Computed values

crystal & case & functional & remark & work function of the surface without the monolayer [eV] \\
\hline
bare Cu(100) & ordered monolayer of the thiol C11H24S (R-SH → RS* + ½ H2, R = undecyl), 4.51 molecules per nm², 2 per cell & optB88-vdW on rev-vdW-DF2 geometries & not checked against measurements; noisy by about 0.05 eV & 4.85 \\